DFT results

Calculations on an F atom (bonded to B; one of 2 alike) of intact adsorbed BF3 on surface-fluorinated (-111)-oriented monoclinic HfO2 (fluorine areal density 18.3 nm⁻²) (0.76 nm⁻² coverage) with r2SCAN ΔSCF on r2SCAN+rVV10 geometries (remark: not checked against measurements; the surface is metastable, as it has a lower form; a bond of the surface opens) yield a F 1s binding energy minus that of F bonded to B in gaseous BF3 of -2.05 eV, a F 1s binding-energy shift excluding final-state relaxation, relative to F bound to B in gaseous BF3 of -0.73 eV and a final-state term of ΔBE(F 1s) vs. gas-phase BF3 (reference F bonded to B) of -1.32 eV.

With HSE06 ΔSCF on r2SCAN+rVV10 geometries, we obtain for an F atom (bonded to Si of the surface; one of 3 alike) of reacted SF4 (split into FS (on Si) and 3 × F (on Si)) on clean (100) surface of silicon with p(2×2) ordering of buckled dimers (0.85 nm⁻² coverage) (remark: not checked against measurements; other products may be lower) a F 1s core-level shift vs. the mean of the 4 F atoms bonded to S in gas-phase SF4 of -3.66 eV.

With PBEsol ΔSCF on r2SCAN+rVV10 geometries, we obtain for an F atom (bonded to Si, and to Mo of the surface) of intact adsorbed SiMe3F on clean Mo(110) (0.89 nm⁻² coverage) (remark: not checked against measurements; at best metastable, as a reacted form is lower) a core-level F 1s binding-energy shift (relative to F bonded to Si in gaseous SiMe3F, after adding the adsorbate-free surface's work function) of -0.65 eV.

Calculations on F on O's site next to a vacancy of Hf in HfSiO4 [I41/amd] (charge -1, atom: F with 1 Si at 1.62 Å and 1 Hf at 2.43 Å, part of the defect) with PBEsol ΔSCF on r2SCAN geometries (remark: such values missed their lab check, which had only other elements) yield a ΔEB(F 1s) relative to F_O (q = +1) of -1.69 eV.

Calculations on an F atom (bonded to C; one of 5 alike) of intact adsorbed hexafluoroacetylacetone (enol) on clean W(110) (0.88 nm⁻² coverage) with r2SCAN ΔSCF on r2SCAN+rVV10 geometries (remark: not checked against measurements) yield a core-level F 1s binding-energy shift (relative to F bonded to C in gaseous Hhfac, a weighted mean over 6 such atoms, after adding the adsorbate-free surface's work function) of -2.13 eV, an initial-state part of the F 1s shift (relative to F bonded to C in gaseous Hhfac, a weighted mean over 6 such atoms, after adding the adsorbate-free surface's work function) of -0.15 eV and a final-state (screening) part of the F 1s shift (relative to F bonded to C in gaseous Hhfac, a weighted mean over 6 such atoms, after adding the adsorbate-free surface's work function) of -1.98 eV.

Calculations on an F atom (bonded to C; F-C 1.35 Å; one of 3 alike) of intact adsorbed hexafluoroacetylacetone (enol) on clean C54 TiSi2(001) surface (0.64 nm⁻² coverage) with PBEsol ΔSCF on r2SCAN+rVV10 geometries (remark: not checked against measurements; the thin slab distorts; the surface is metastable, as it has a lower form) yield a core-level F 1s binding-energy shift (relative to F bonded to C in gaseous Hhfac, F-C 1.35 Å, after adding the adsorbate-free surface's work function) of -2.52 eV.

Calculations on an F atom (bonded to W) of intact adsorbed WF6 on clean Co(0001) (1.19 nm⁻² coverage) with RPBE ΔSCF on r2SCAN+rVV10 geometries (remark: not checked against measurements; partly dissociated, with a bond stretched by over 18%) yield a F 1s binding energy shift relative to F bonded to W in gas-phase WF6 (work function of the adsorbate-free surface added) of -4.56 eV.

With r2SCAN ΔSCF, we obtain for the Ge_{Si}–F_{i} center in 4H-SiC [No. 186] (4H polytype, charge -1, on the Si site with 4 C at 1.88 to 1.89 Å, atom: F with 3 Si at 1.87 Å and 6 C at 2.27 to 2.30 Å, part of the defect) (remark: such values missed their lab check, which had only other elements) a ΔEB(F 1s) relative to F_C (q = +1) of -2.76 eV, an initial-state F 1s binding-energy shift with respect to the F_C defect with charge +1 of -2.86 eV and a final-state screening term in ΔEB(F 1s) relative to F_C(q = +1) of 0.10 eV.

Calculations on an F atom (bonded to Si of the surface) of reacted SF4 (split into CH3F3S (with CH3 from the slab, with no bond to the surface) and F (on Si)) on (101) surface of α-cristobalite SiO2 bearing 2.4 trimethylsiloxy and 2.4 OH groups per square nanometer (0.61 nm⁻² coverage) with r2SCAN ΔSCF on r2SCAN+rVV10 geometries (remark: not checked against measurements; one of several forms of this termination; other products may be lower) yield a F 1s core-level shift vs. the mean of the 4 F atoms bonded to S in gas-phase SF4 of -2.83 eV, an initial-state contribution to the F 1s core-level shift relative to F bonded to S in gaseous SF4, a mean over 4 such atoms of -2.15 eV and a ΔEFS(F 1s) relative to the mean over 4 F atoms bonded to S in gaseous SF4 of -0.68 eV.

With r2SCAN ΔSCF on r2SCAN+rVV10 geometries, we obtain for an F atom (bonded to Mo; one of 6 alike) of intact adsorbed MoF6 on bare GaAs (110) substrate (0.74 nm⁻² coverage) (remark: not checked against measurements; less sure, as electrons probably drifted into a level that the hole pulls down) a F 1s binding energy minus that of F bonded to Mo in gaseous MoF6 of -3.48 eV and a final-state term of ΔBE(F 1s) vs. gas-phase MoF6 (reference F bonded to Mo) of -2.18 eV.

Calculations on an F atom (bonded to Mo, and to La of the surface; accepting 2 H bonds from O) of intact adsorbed MoF6 on hexagonal La2O3(0001) hydroxylated to 10.0 OH groups/nm² (0.83 nm⁻² coverage) with r2SCAN ΔSCF on r2SCAN+rVV10 geometries (remark: not checked against measurements; one of several forms of this termination; the surface is metastable, as it has a lower form; a bond of the surface opens; a little less sure, as it converged slowly) yield a F 1s binding energy minus that of F bonded to Mo in gaseous MoF6 of -4.84 eV and a final-state term of ΔBE(F 1s) vs. gas-phase MoF6 (reference F bonded to Mo) of -1.15 eV.

Calculations on an F atom (bonded to Si of the surface; one of 3 alike) of reacted ClF3 (split into Cl (on Si) and 3 × F (on Si)) on CoSi2(111) without adsorbates, its outer trilayer consisting of one Co plane between two Si planes (0.91 nm⁻² coverage) with RPBE ΔSCF on r2SCAN+rVV10 geometries (remark: not checked against measurements; other products may be lower) yield a ΔEB(F 1s) + Φ(adsorbate-free surface), relative to the average over 3 F bonded to Cl in gaseous ClF3 of -2.93 eV.

Calculations on an F atom (bonded to B) of intact adsorbed BF3 on bare, unpassivated (-111) surface of the monoclinic polymorph of ZrO2 (0.75 nm⁻² coverage) with r2SCAN ΔSCF on r2SCAN+rVV10 geometries (remark: not checked against measurements) yield a F 1s binding energy minus that of F bonded to B in gaseous BF3 of -3.76 eV, a F 1s binding-energy shift excluding final-state relaxation, relative to F bound to B in gaseous BF3 of -2.18 eV and a final-state term of ΔBE(F 1s) vs. gas-phase BF3 (reference F bonded to B) of -1.58 eV.

With r2SCAN ΔSCF, we obtain for the F_{O}–V_{Ti} center in rutile TiO2 [No. 136] (charge -3, atom: F with 2 Ti at 1.95 to 2.02 Å, part of the defect) (remark: such values missed their lab check, which had only other elements) a ΔEB(F 1s) relative to F_O (q = +1) of -0.71 eV, an initial-state F 1s binding-energy shift with respect to the F_O defect with charge +1 of -0.62 eV and a final-state screening term in ΔEB(F 1s) relative to F_O(q = +1) of -0.09 eV.

Calculations on an F atom (bonded to C; 1.7 Å above the adsorbate-free surface's top heavy atom; one of 3 alike) of intact adsorbed hexafluoroacetylacetone (enol) on β-Si3N4(0001) with 6.0 NH2 and 6.0 NH per nm² (coverage 0.67 per nm²) with r2SCAN ΔSCF on r2SCAN+rVV10 geometries (remark: not checked against measurements; at best metastable, as a reacted form is lower) yield a F 1s binding energy shift with respect to F bonded to C in Hhfac vapor, average of 3 like atoms of -2.76 eV, an initial-state part of the F 1s shift (relative to F bonded to C in gaseous Hhfac, a mean over 3 such atoms) of -1.62 eV and a final-state (screening) part of the F 1s shift (relative to F bonded to C in gaseous Hhfac, a mean over 3 such atoms) of -1.14 eV.

Calculations on an F atom (bonded to 3 Mg of the surface) of reacted WF6 (split into F5OW (with O from the slab, with no bond to the surface) and F (on Mg)) on hydroxylated MgO(111), with 13.1 bridging OH per nm² (coverage 1.09 per nm²) with r2SCAN ΔSCF on r2SCAN+rVV10 geometries (remark: not checked against measurements; other products may be lower) yield a F 1s binding energy minus that of F bonded to W in gaseous WF6 of -5.81 eV, a F 1s binding-energy shift excluding final-state relaxation, relative to F bound to W in gaseous WF6 of -5.49 eV and a final-state term of ΔBE(F 1s) vs. gas-phase WF6 (reference F bonded to W) of -0.32 eV.